Calculated properties

Q: What does r2SCAN+rVV10 give for Pb2BiNbO6 (space group No. 146)?
A: The computed direct band gap is 2.815 eV.

Task: estimate the rev-vdW-DF2 result for BiS2 (space group C2/m) (-0.8% uniaxial strain along [001]).
Answer: conduction-band effective mass 0.36 m0

Q: What does HSE give for In8N3As4Bi (space group P3m1) (remark: doubtful: it includes the strain energy of another functional's geometry)?
A: The E_form is 0.10 eV/atom.

Q: What does PET-OMat-S (machine-learned potential) give for LaYBi2 (space group P4/mmm)?
A: The bulk modulus is 48 GPa.

Q: What does rev-vdW-DF2 give for ordered Sc2Se1.5Te1.5 (space group No. 166) (-0.75% biaxial strain in the (0001) plane)?
A: The E_strain is 1.020 meV atom⁻¹ and the avg. in-plane stress (+ = tension) is -0.763 GPa.

Q: What does GGA-PBEsol give for molybdenum diphosphide (space group No. 12) (+2.4% uniaxial strain along [001], other dimensions held)?
A: The average DOS within approximately ±0.2 eV of the Fermi level is 0.223 states/eV per atom, the E_strain is 9.629 meV atom⁻¹ and the uniaxial tensile stress (negative in compression) is 8.785 GPa.

Q: What does WC give for RuGa (space group No. 71)?
A: The average DOS within approximately ±0.2 eV of the Fermi level is 0.746 states/eV per atom and the Fermi velocity averaged over the Fermi surface is 4.247 10⁵ m/s.

Task: estimate the DD-RSH-CAM result for Ga2Al4P5As (space group No. 156) (-3% biaxial strain in the (0001) plane).
Answer: computed direct band gap 2.916 eV and median photon energy of the optical transitions 5.729 eV